Calculated properties

We ran r2SCAN meta-GGA on tetragonal Ba6MgIn (I4/mmm) and found that its theoretical bandgap energy is 0.00 eV.
When Tl2TeI4Cl2 (C2/m) is calculated with HSE06 hybrid DFT, the theoretical bandgap energy is 2.05 eV.
When Zr4C3 (C2/m) is calculated with r2SCAN meta-GGA, the theoretical bandgap energy is 0.00 eV.
We ran GW (G0W0 from r²SCAN) on Ba4HfTi3O12 (I4mm) and found that its theoretical bandgap energy is 3.85 eV.
We ran r2SCAN meta-GGA on tetragonal PtCu6Au (P4/mmm) and found that its theoretical bandgap energy is 0.00 eV.
We ran HSE06 hybrid DFT on tetragonal Pt5InAs (P4/mmm) and found that its theoretical bandgap energy is 0.00 eV.
We ran HSE06 hybrid DFT on tetragonal Ba2Pd3PtSb4 (P-4m2) and found that its theoretical bandgap energy is 0.00 eV.
We ran HSE06 hybrid DFT on rhombohedral YBiMg2O6 (R3) and found that its theoretical bandgap energy is 3.40 eV.
When AgTeO3 (P21/c) is calculated with r2SCAN meta-GGA, the theoretical bandgap energy is 2.30 eV.
When tetragonal Bi2WO6 (P42/mnm) is calculated with HSE06 hybrid DFT, the theoretical bandgap energy is 2.39 eV.
When trigonal Sr3Mn2Cu2Sb4 (P-3m1) is calculated with r²SCAN+rVV10, the theoretical bandgap energy is 0.09 eV.
We ran HSE06 hybrid DFT on triclinic GdWO4Br (P-1) and found that its theoretical bandgap energy is 3.67 eV.